Calculated properties

With r²SCAN+D3(BJ), we obtain for a sheet of VTe4 (P4/nbm) (2 layers) a magnetic moment per atom of 0.2 Bohr magnetons per atom. With HSE, we obtain for the InGa2P3(100) surface (C2, #5) (17.7-Å-thick slab) an IP of 5.6 eV. Calculations on the GaAl2As2Sb(010) surface (Imm2, #44) (6.2-Å-thick slab) with HSE yield an electron affinity (EA) of 4.6 eV. With GGA-PBEsol, we obtain for the Au4In2Sb(0001) surface (R-3m, #166) (13.2-Å-thick slab) a N(E) within ~0.2 eV of EF of 0.390 states/eV per atom. With r²SCAN+D3(BJ), we obtain for the (11-20) surface of MgCd2ZnSe4 (P3m1) (6.3 Å film) (remark: doubtful: it includes the strain energy of another functional's geometry) a surface energy of 0.5 J m⁻². With r²SCAN, we obtain for the V3Au2(110) surface (I4/mmm, #139) (4.3-Å-thick slab) a surface energy of 1.7 J m⁻². With DFT-LDA, we obtain for the PtNiZn3(010) surface (C2/c, #15) (13.6-Å-thick slab) a N(E) within ~0.2 eV of EF of 0.310 states/eV per atom. With GGA-PBEsol, we obtain for Mn4GeS8 (F-43m) an average volume per atom of 15 Å3/atom. Calculations on the (10-10) surface of Cs2PbCl6 (P-3m1) (12.6 Å film) with r²SCAN yield an electron affinity (EA) of 4.8 eV. Calculations on a (11-20) film of CaLaPd4Ga2 (about 9 Å thick, with Mg for the outermost Ca) with GGA-PBEsol yield a mean nearest-neighbour distance of 2.638 angstrom, a thickness t measured between outermost atomic centres of 6.707 angstrom and a nearest-neighbour distance from a substitution site to the rest of the slab of 2.810 angstrom. With HSE, we obtain for V7Pd (Im-3m, #229) (remark: doubtful: the average over energy may be far from the value at the Fermi level itself, and can even change the other way) a N(E) within ~0.4 eV of EF of 0.854 states/eV per atom. With GGA-PBEsol, we obtain for Pb2Cd2Sn4Te7S (Cm, #8) a ρ_calc of 7.032 g/cm^3, a mean nearest-neighbour distance of 2.931 angstrom, an a of 15.15 angstrom, a unit-cell parameter b of 8.828 angstrom, a cell parameter along the c axis of 8.884 angstrom and an angle between the a and c axes of the conventional cell of 125.9 °. With r²SCAN, we obtain for the neutral point defect C_i in CaLa4Se5 (I4/m, #87) (30-atom simulation cell) a maximum host-atom displacement Δr_max of 0.299 angstrom. Calculations on Ti2AgAl3 (Cmmm, #65) with PBEsol+DMFT yield a maximum dynamically screened moment of a d shell in the paramagnetic state of 0.186 μ_B, a largest instantaneous d-shell moment m_inst of 1.663 μ_B and a quasiparticle mass enhancement 1/Z of 1.190. With vdW-DF2, we obtain for Zr2TiVC4 (R3m, #160) (remark: doubtful: it includes the strain energy of another functional's geometry) a formation enthalpy of -0.7 eV atom⁻¹. Calculations on V2Nb3Ta2C7 (R3m) with DFT-LDA yield a N(E) within ~0.4 eV of EF of 0.431 states/eV per atom. Calculations on copper germanide (P63/mmc, #194) with r²SCAN yield an a of 5.236 angstrom and a cell parameter along the c axis of 4.169 angstrom. As measured, it has a = 4.169, c = 7.499 Å (D0_18, phase stable above 636 C). With PET-OMat-S (machine-learned potential), we obtain for Co3PtNi2 (I41/amd, #141) an average volume per atom of 12 Å3/atom. With vdW-DF-cx, we obtain for the Fe2CoPd3(101) surface (P4/mmm, #123) (10.3-Å-thick slab) (remark: doubtful: it includes the strain energy of another functional's geometry) a surface energy of 2.5 J m⁻². With r²SCAN+D3(BJ), we obtain for a 2D slab of HfPtS3Se (Pm, #6) (layer count 1) a formation enthalpy of -1.0 eV atom⁻¹. With MACE-MPA-0 (machine-learned potential), we obtain for a neutral S vacancy (site 1 of 4) in W2S2SeTe (P3m1) (36-atom cell, from the pure elements) (remark: doubtful: it includes the strain energy of another functional's geometry) an energy of formation of 3.0 eV. With GGA-PBEsol, we obtain for the point defect Pt_V in C15 TaV2 (1 of 16 replaced) a N(E) within ~0.4 eV of EF of 0.769 states/eV per atom. With GGA-PBEsol, we obtain for the point defect Mn_Ni in PtNi3 (P63/mmc, #194) (1 of 18 replaced) an a of 5.110 angstrom, a cell parameter along the c axis of 4.156 angstrom, an average nearest-neighbor distance at the 12-coordinate dopant site of 2.556 angstrom and an atomic volume change ΔΩ/Ω0 of 0.613 %. Calculations on the RuRhTe4(001) surface (P21/c, #14) (12.8-Å-thick slab) with r²SCAN yield a surface energy of 0.6 J m⁻².